Computed values

[HSE06] V_O defect in the interface region of a-HfO₂ on a-Al₂O₃, distance to interface 1 = 0.1 Å, in a-Al₂O₃, nearest neighbors 1 × Al, 2 × Hf (remark: one site in one model; one charge is only metastable; the glass itself may hold the carrier; this method missed its lab check): E − EV of amorphous HfO₂ for the vertical -2 → -1 transition = 4.64 eV, lattice relaxation energy following the vertical -2 → -1 transition = 0.89 eV, 1D configuration coordinate offset ΔQ, charge states -1/-2 = 3.7 amu^½ Å